Calculated properties

Formula & Symmetry & Method & Net moment [μB per atom] \\
\hline
Al10 Mg1 O16 & R3m & r2SCAN & 0.00 \\